DFT results

Mn5Ga6 (Immm), (001) surface, 5.9 Å film; r2SCAN; work function: 4.36 eV
CoPtCu (P4mm), (110) surface, 7.6 Å film; r²SCAN+rVV10; work function: 4.99 eV
HfTi5In6 (Immm), (001) surface, 6.3 Å film; HSE12; work function: 4.32 eV
Y4Ag2ZnAl (R-3m), (10-10) surface, 4.4 Å film; HISS; work function: 3.21 eV
Ti2ZnAl3 (P6_3/mmc), (10-10) surface, 13.3 Å film; PBEsol; work function: 4.19 eV
ScAgGa (P-62m), (10-10) surface, 6.4 Å film; r2SCAN; work function: 3.93 eV
Fe6PdNi5 (Cmmm), (010) surface, 10.6 Å film; r2SCAN; work function: 4.54 eV
CaMgAu2 (P4/mmm), (110) surface, 9.7 Å film; HISS+SOC; work function: 3.23 eV
Zr2Rh2Au (P4/mbm), (100) surface, 11.0 Å film; optB86b-vdW (remark: doubtful: the cells may differ in a second way, such as a distortion that only some of them made, so their differences needn't come from the stated change); work function: 3.96 eV
RhPt4Al5 (P4/m), (110) surface, 14.3 Å film; r2SCAN; work function: 4.48 eV
FeCoSn4 (I422), (100) surface, 6.3 Å film; HSE06 (remark: doubtful); work function: 4.03 eV
TiTe4, slab model of the (110) surface, about 14 Å thick, with S for the outermost Te; PBEsol; work function: 4.78 eV
ScSi (Pnma), (001) surface, 5.3 Å film; PBEsol; work function: 3.77 eV
Fe4Pd4Ni (I4/mmm), (001) surface, 7.2 Å film; r2SCAN; work function: 4.38 eV
HfNbCoSi2 (C2/m), (010) surface, 5.7 Å film; r2SCAN; work function: 4.35 eV
α-B (R-3m), (10-11) surface, 12.0 Å film; WC; work function: 4.77 eV [measured: B (phase not stated): work function = 4.5 eV (photoelectric)]
Nb4W3Mo2 (P-3m1), (10-10) surface, 15.6 Å film; HSE12s; work function: 3.93 eV
ScIrCoGa (F-43m), (110) surface, 10.7 Å film; PBEsol; work function: 4.24 eV
L12 Pt3In, (311) surface, 6.0 Å film; PBEsol; work function: 4.98 eV
TiMo3 (Cmmm), (010) surface, 11.2 Å film; r²SCAN+SOC; work function: 4.53 eV
Ir2Ni (Pnma), (001) surface, 7.9 Å film; LDA; work function: 5.11 eV
MgHfIr2 (Fm-3m), (110) surface, 8.9 Å film; r2SCAN; work function: 4.46 eV
BaCu4As2 (R-3m), (10-10) surface, 3.6 Å film; r2SCAN; work function: 3.61 eV
Ti6VRh5 (Cmmm), (010) surface, 19.3 Å film; PBEsol; work function: 4.47 eV